{"compound": "Sr2Pb4O4BrCl3", "space_group": "P1", "system": "-3% biaxial strain in the (001) plane", "method": "r²SCAN+rVV10", "orientationally averaged effective hole mass (harmonic average) [mₑ]": 2.058, "total energy per atom referenced to zero strain [meV per atom]": 8.605, "average in-plane stress (tensile positive) [GPa]": -1.844}